Calculated properties

With MACE-MPA-0 (machine-learned potential), we obtain for orthorhombic W3V2TiN6 (Imm2) an incompressibility of 358 GPa.
With PET-OMat-S (machine-learned potential), we obtain for trigonal Hg2SSe (P3m1) (remark: without LO-TO splitting) a highest optical phonon frequency at Γ of 223 cm-1.
With r2SCAN meta-GGA, we obtain for a neutral S vacancy (V_S) (site 1 of 2) in monoclinic Pb5S3Se2 (C2/m) (30-atom cell, from the pure elements) a ΔEf of 2.41 eV.
As measured, bulk Ta (Im-3m) has a band gap of 0 eV (a metal, no gap). With r2SCAN meta-GGA, we obtain for the bcc Ta (001) surface (11.5 Å film) a theoretical E_gap of 0.00 eV.
With DFT (PBEsol), we obtain for the trigonal InAgAu3 (11-20) surface (P3m1) (9.2 Å film) (remark: doubtful: it includes the strain energy of another functional's geometry) a surface energy per unit area of 0.81 J m⁻².
With DFT (PBE), we obtain for a S atom occupying a N lattice site (S_N) (site 1 of 5) in rhombohedral AlSc3YN5 (R3m) (1 in 15) a cell parameter a of 3.229 angstrom, a cell parameter along the c axis of 39.48 angstrom, an avg. dopant–NN distance (6 neighbors) of 2.500 angstrom and a ΔV_atom/V_atom of 3.170 %.
With DFT-LDA, we obtain for a Bi atom occupying a Te lattice site (Bi_Te) in trigonal Ga2In2Se3Te (P3m1) (1 in 4) a theoretical gap between the highest occupied and lowest unoccupied levels of 0.000 eV.
With r2SCAN meta-GGA, we obtain for trigonal Ti3CN2 (P-3m1) an electronic density of states near the Fermi level (within about 0.2 eV) of 0.378 states/eV per atom.
With DFT (PBEsol), we obtain for the (010) surface of CoPdAs (Pnma) (7.4 Å film) an electronic density of states near the Fermi level (within about 0.2 eV) of 0.735 states/eV per atom.
Calculations on the (100) surface of Ta2Nb3N5 (C2) (10.3 Å film) with DFT (PBE) yield a theoretical E_gap of 0.00 eV.
Calculations on orthorhombic Ni3Ru2Si10 (Immm) with r2SCAN meta-GGA yield a theoretical E_gap of 0.00 eV.
Calculations on a Ge atom occupying an In lattice site (Ge_In) in rhombohedral GaAl2InO6 (R3) (1 in 4) with DFT (PBE) yield a net spin magnetic moment per cell of 0.924 μ_B and a maximum atom-resolved spin moment of 0.274 μ_B.
With SevenNet-0 (machine-learned potential), we obtain for a neutral Sc interstitial in Sc2InGaO6 (R3) (40-atom cell, from the pure elements) a ΔEf of 0.35 eV.
With optB88-vdW, we obtain for a sheet of NbWS4 (Pmma) (2 layers) a cleavage energy of 0.47 J m⁻².
Calculations on Ba2SbVO6 (Fm-3m) with PBE+U (remark: doubtful) yield an electronic density of states near the Fermi level (within about 0.4 eV) of 0.329 states/eV per atom and a spin polarization ratio near the Fermi energy of 100 %.
With DFT (PBEsol), we obtain for the monoclinic V2Nb4C3N3 (100) surface (C2/m) (13.7 Å film) a surface energy per unit area of 2.60 J m⁻².